Computed values

| Crystal | Symmetry | System | Theory | Result |
|---|---|---|---|---|
| Sc2ZrS | C2/m | - | PBEsol | elastic Debye temperature 303.8 K |
| La6NiSn2 | Fm-3m | Zn-for-Ni substitution, substitution level 1/4 | N12 | density of states within about 0.4 eV of the Fermi level 1.299 states/eV per atom |
| ordered PtTe0.75Se1.25 | Pm | - | PET-OMAD-S (machine-learned potential) | shear modulus (Hill average) 28.97 GPa; Young's modulus (Hill average) 77.70 GPa; highest zone-centre vibration of the computed cell 222.3 cm⁻¹; energy of mixing from PtTe2 and PtSe2 in the Pnma structure 7.699 meV/atom; Poisson's ratio (Hill average) 0.341; longitudinal speed of sound in a polycrystal 3.471 km/s |
| YHfSb | P4/nmm | - | PBEsol | density of states within about 0.4 eV of the Fermi level 0.767 states/eV per atom |
| SrZrO3 | Pnma | Ag substituting for Zr, 1 in 8 | HSE06 | calculated gap between filled and empty levels 0.000 eV |
| Mg4IrCu (110) surface | P4/mmm | d_slab = 9.1 Å | HSE06 | density of states within about 0.2 eV of the Fermi level 0.354 states/eV per atom |
| NiTa2O6 (nickel tantalate) | P42/mnm | (001) face, d_slab = 13.5 Å | PBEsol | largest spin moment on one atom 1.552 μB |
| ScRh2Si | I4/mmm | - | r²SCAN | volume 14 Å³ per atom |
| YMn2Al2C | P4/mmm | N-for-C substitution, substitution level 1/4 | PBEsol | density of states within about 0.4 eV of the Fermi level 0.551 states/eV per atom; spin polarisation near the Fermi level -13.98 %; net spin moment of the cell 7.084 μB; largest spin moment on one atom 1.050 μB |
| YCu4Zn2 | I4/mmm | neutral Y-on-Cu antisite defect, calculated in a cell of 28 atoms | r²SCAN+rVV10 | density of states within about 0.4 eV of the Fermi level 0.373 states/eV per atom |
| YPdGe2 (110) surface | P21/m | d_slab = 8.6 Å | r²SCAN | work function 4.0 eV |
| LiTaCoAl | F-43m | (110) surface, 4.2 Å film | r²SCAN | mean distance to the nearest neighbour 2.498 Å; distance between the film's outermost nuclei 4.679 Å; shortest distance between two atoms 2.307 Å |
| Sc3O | R-3c | Lu-for-Sc substitution, substitution level 1/24 | PBEsol | density of states within about 0.4 eV of the Fermi level 1.095 states/eV per atom |
| AgSbSe3 (100) surface | C2/m | d_slab = 13.6 Å | HSE12s | calculated band gap 0.0 eV |
| Mg6Ir | Cmcm | neutral Ir-on-Mg antisite defect (next to 2 Ir and 7 Mg), calculated in a cell of 42 atoms | PBEsol | density of states within about 0.4 eV of the Fermi level 0.462 states/eV per atom |
| Ga3AsSb2 | Pmm2 | neutral Sb vacancy (site 2 of 3), 24-atom cell | OFR2 | calculated gap between filled and empty levels 0.000 eV |